DFT results

* Li2InO2F in Pmmn: the RPA on formation and cohesion (on r2SCAN's orbitals) (remark: from fcc In) RPA formation energy -2.34 eV atom⁻¹
* Mg2Pt3O8 in P63mc: the RPA on formation and cohesion (on r2SCAN's orbitals) RPA formation energy -1.309 eV atom⁻¹, RPA cohesive energy 4.32 eV atom⁻¹
* InAl(BO3)2 in R-3: the RPA on formation and cohesion (on r2SCAN's orbitals) (remark: from fcc In) RPA formation energy -2.68 eV atom⁻¹
* ZrFeCo in Imma: the RPA on formation and cohesion (on r2SCAN's orbitals) (remark: from hcp Zr and ferromagnetic hcp Co) RPA formation energy -0.244 eV atom⁻¹
* TlY4S3 in P63/mmc: the RPA on formation and cohesion (on r2SCAN's orbitals) RPA formation energy -1.80 eV atom⁻¹, RPA cohesive energy 5.24 eV atom⁻¹
* Ti3NbAu2C2 in P3m1: the RPA on formation and cohesion (on r2SCAN's orbitals) (remark: from hcp Ti) RPA formation energy -0.61 eV atom⁻¹
* LaCu4Si3 in P4/mmm: the RPA on formation and cohesion (on r2SCAN's orbitals) RPA formation energy -0.309 eV atom⁻¹
* tetragonal scheelite bismuth orthovanadate in I41/a: the RPA on formation and cohesion (on r2SCAN's orbitals) RPA formation energy -2.00 eV atom⁻¹